First-principles data

gaseous RuO2, name: ruthenium dioxide / ωB97X-D3(BJ) / zero-point vibrational energy 0.143 eV
gaseous CHF2⁻, singlet, anion of: difluoromethyl radical / ωB97X-D3(BJ) / zero-point vibrational energy 0.458 eV
gaseous SeEtF⁻, doublet, anion of: ethylfluoroselenium / ωB97X-D3(BJ) / zero-point vibrational energy 1.815 eV
gaseous ZrBr2⁺, doublet, cation of: zirconium dibromide / ωB97X-D3(BJ) / zero-point vibrational energy 0.047 eV
gaseous AsCl2(NCO)⁺, doublet, cation of: dichloro(isocyanato)arsine / ωB97X-D3(BJ) / zero-point vibrational energy 0.455 eV / lowest harmonic vibrational frequency 38 cm⁻¹ / largest harmonic wavenumber 2360 cm⁻¹
gaseous LaBr3⁻, doublet, anion of: lanthanum tribromide / ωB97X-D3(BJ) / zero-point vibrational energy 0.043 eV
gaseous Se(iPr)Cl⁻, doublet, anion of: chloro(isopropyl)selenium / ωB97X-D3(BJ) / zero-point vibrational energy 2.582 eV
gaseous CaS⁻, doublet, anion of: calcium monosulfide / ωB97X-D3(BJ) / zero-point vibrational energy 0.028 eV / harmonic frequency 450 cm⁻¹
gaseous CrF4⁻, quartet, anion of: chromium tetrafluoride / ωB97X-D3(BJ) / zero-point vibrational energy 0.199 eV / lowest harmonic vibrational frequency 80 cm⁻¹ / largest harmonic wavenumber 671 cm⁻¹
gaseous RuBr(CO)3⁻, singlet, anion of: bromotricarbonylruthenium / ωB97X-D3(BJ) / zero-point vibrational energy 0.698 eV / lowest harmonic vibrational frequency 48 cm⁻¹ / largest harmonic wavenumber 2102 cm⁻¹
gaseous AlCl(OEt)⁻, singlet, anion of: chloro(ethoxo)aluminium / ωB97X-D3(BJ) / zero-point vibrational energy 1.940 eV
gaseous Ta(allyl)Cl4⁻, doublet, anion of: (allyl)tetrachlorotantalum / ωB97X-D3(BJ) / zero-point vibrational energy 2.052 eV
gaseous Fe(CO)3(NMe3)⁻, doublet, anion of: tricarbonyl(trimethylamine)iron / ωB97X-D3(BJ) / zero-point vibrational energy 3.988 eV
gaseous SiBr3⁺, singlet, cation of: tribromosilyl radical / ωB97X-D3(BJ) / zero-point vibrational energy 0.122 eV
gaseous CrF3⁻, quintet, anion of: chromium trifluoride / ωB97X-D3(BJ) / zero-point vibrational energy 0.122 eV
gaseous AlCl2(OMe), name: dichloro(methoxo)aluminium / ωB97X-D3(BJ) / zero-point vibrational energy 1.250 eV / lowest harmonic vibrational frequency 77 cm⁻¹ / largest harmonic wavenumber 3122 cm⁻¹
gaseous AlBr3(thf)⁻, doublet, in loosely held pieces, anion of: tribromo(tetrahydrofuran)aluminium / ωB97X-D3(BJ) / zero-point vibrational energy 3.316 eV
gaseous Zn(SH)2⁻, doublet, anion of: bis(sulfanyl)zinc / ωB97X-D3(BJ) / zero-point vibrational energy 0.474 eV / lowest harmonic vibrational frequency 88 cm⁻¹ / largest harmonic wavenumber 2756 cm⁻¹
gaseous W(CO)5(NCMe), name: (acetonitrile)pentacarbonyltungsten / ωB97X-D3(BJ) / zero-point vibrational energy 2.424 eV
gaseous SnMe3(GeH3), name: (germyl)trimethyltin / ωB97X-D3(BJ) / zero-point vibrational energy 3.595 eV
gaseous Ge(SiH3)2⁻, doublet, anion of: bis(silyl)germanium / ωB97X-D3(BJ) / zero-point vibrational energy 1.315 eV
gaseous CdH2⁺, doublet, cation of: cadmium dihydride / ωB97X-D3(BJ) / zero-point vibrational energy 0.159 eV
gaseous InMe2(hfac)⁻, doublet, anion of: (hexafluoroacetylacetonato)dimethylindium / ωB97X-D3(BJ) / zero-point vibrational energy 3.685 eV
gaseous CaH2, name: calcium dihydride / ωB97X-D3(BJ) / zero-point vibrational energy 0.169 eV
gaseous AlH(NH3), name: amminehydridoaluminium / ωB97X-D3(BJ) / zero-point vibrational energy 1.171 eV / lowest harmonic vibrational frequency 161 cm⁻¹ / largest harmonic wavenumber 3623 cm⁻¹
gaseous GaEt2Cl, name: chlorodiethylgallium / ωB97X-D3(BJ) / zero-point vibrational energy 3.586 eV
gaseous Mn(MeCp)(CO)2⁺, quartet, cation of: dicarbonyl(methylcyclopentadienyl)manganese / ωB97X-D3(BJ) / zero-point vibrational energy 3.516 eV
gaseous CoCp(C2H4), name: (cyclopentadienyl)(ethylene)cobalt / ωB97X-D3(BJ) / zero-point vibrational energy 3.779 eV
gaseous GaCl3(NHMe2)⁺, doublet, in loosely held pieces, cation of: trichloro(dimethylamine)gallium / ωB97X-D3(BJ) / zero-point vibrational energy 2.602 eV
gaseous ZrF4(NMe3)⁺, doublet, in loosely held pieces, cation of: tetrafluoro(trimethylamine)zirconium / ωB97X-D3(BJ) / zero-point vibrational energy 3.494 eV
gaseous ReH2⁻, quintet, anion of: rhenium dihydride / ωB97X-D3(BJ) / zero-point vibrational energy 0.241 eV
gaseous GeMe2F⁺, singlet, cation of: fluorodimethylgermanium / ωB97X-D3(BJ) / zero-point vibrational energy 2.058 eV